wurtzite AlN [P63mc], Zr on Al's site next to a vacancy of N, charge 0, spin 1, about Cs symmetry, nucleus: N with 4 Al at 1.90 to 1.94 Å and 1 Zr at 2.86 Å, 2.86 Å from the atom with the most spin
functional: hybrid DFT (HSE06)
¹⁴N A-tensor eigenvalue of smallest magnitude: 7.40 MHz
principal component of A(¹⁴N) with the second-largest magnitude: 7.87 MHz
A(¹⁴N) principal value (largest in magnitude): 10.3 MHz
part of the ¹⁴N hyperfine constant a_iso due to core-electron spin polarization: -0.89 MHz